Calculated properties

SbSe (#12), 2D form, 1L by rev-vdW-DF2 -> formation enthalpy -0.03 eV atom⁻¹
Mg2Rh3In (#123) by PET-OMat-S (machine-learned potential) -> formation enthalpy -0.47 eV atom⁻¹
Sc2AgGa2 (#127) by r2SCAN+D3(BJ)-ATM -> formation enthalpy -0.59 eV atom⁻¹
MoReS2Te2 (Cm) by r2SCAN+SOC (remark: doubtful: it includes the strain energy of another functional's geometry) -> formation enthalpy -0.39 eV atom⁻¹
BaAg2SnS2Se2 (#5) by vdW-DF-C09 (remark: doubtful: it includes the strain energy of another functional's geometry) -> formation enthalpy -0.83 eV atom⁻¹
Ti4CoGe3 (#140) by r2SCAN+rVV10 (remark: doubtful: it includes the strain energy of another functional's geometry) -> formation enthalpy -0.62 eV atom⁻¹
Hf4Zn2In5 (#10) by PET-OMat-S (machine-learned potential) -> formation enthalpy -0.17 eV atom⁻¹
Ta2NbAsP2 (#38) by MACE-MPA-0 (machine-learned potential) -> formation enthalpy -0.80 eV atom⁻¹
Hf6CO2 (P-31m) by PBEsol -> formation enthalpy -1.42 eV atom⁻¹
niobium(IV) sulfide (NbS2) (#187), 2D form, 1L by vdW-DF-C09 -> formation enthalpy -1.25 eV atom⁻¹
BaCaZn2Sn2 (#44) by optB88-vdW (remark: doubtful: it includes the strain energy of another functional's geometry) -> formation enthalpy -0.52 eV atom⁻¹
RuRh3 (I4/mmm) by WC (remark: doubtful: it includes the strain energy of another functional's geometry) -> formation enthalpy 0.03 eV atom⁻¹
BaSI (#12) by SOGGA (remark: doubtful: it includes the strain energy of another functional's geometry) -> formation enthalpy -1.70 eV atom⁻¹
Ti3NbNi4 (#107) by PBEsol -> formation enthalpy -0.30 eV atom⁻¹
Rb7KH2Cl2Br4 (#8) by LDA (remark: doubtful: it includes the strain energy of another functional's geometry) -> formation enthalpy -1.70 eV atom⁻¹
Cd2Zn3S2Se3 (#44) by BEEF-vdW (remark: doubtful: it includes the strain energy of another functional's geometry) -> formation enthalpy -0.70 eV atom⁻¹
Pd2Au3Sn2 (C2/m) by PBEsol -> formation enthalpy -0.28 eV atom⁻¹
Al3B3N3Sb2P (#157) by vdW-DF3-opt2 -> formation enthalpy -0.45 eV atom⁻¹
MgMnRhPt (#216) by PBEsol -> formation enthalpy -0.41 eV atom⁻¹
Ba4Rh2AuZn (#187) by LDA (remark: doubtful: it includes the strain energy of another functional's geometry) -> formation enthalpy -0.24 eV atom⁻¹
GdBiO4 (P21/c) by r2SCAN -> formation enthalpy -2.16 eV atom⁻¹
Cs2TcBr6 (#225) by PET-OMat-S (machine-learned potential) -> formation enthalpy -1.27 eV atom⁻¹
InAl5Sb5As (#6) by r2SCAN -> formation enthalpy -0.29 eV atom⁻¹
Be3CuSe2Te2 (C2) by PBEsol -> formation enthalpy -0.38 eV atom⁻¹
TaNbNi (#70) by PBEsol -> formation enthalpy -0.20 eV atom⁻¹
TaVSi (Pnma) by SCAN+rVV10 (remark: doubtful: it includes the strain energy of another functional's geometry) -> formation enthalpy -0.63 eV atom⁻¹
Bi2Si3O9 (#176) by LDA (remark: doubtful: it includes the strain energy of another functional's geometry) -> formation enthalpy -2.63 eV atom⁻¹
Hf2Ir2CoNiAlGa (I212121) by TM (remark: doubtful: it includes the strain energy of another functional's geometry) -> formation enthalpy -0.74 eV atom⁻¹
Sr3SSe2 (#164) by WC (remark: doubtful: it includes the strain energy of another functional's geometry) -> formation enthalpy -2.12 eV atom⁻¹
Y3Rh2NiIn3 (#189) by PET-OMat-S (machine-learned potential) -> formation enthalpy -0.68 eV atom⁻¹
Sc8C4Sb2AsP (Imm2) by PBEsol -> formation enthalpy -0.85 eV atom⁻¹
V4Pd5 (#139) by PBEsol -> formation enthalpy -0.20 eV atom⁻¹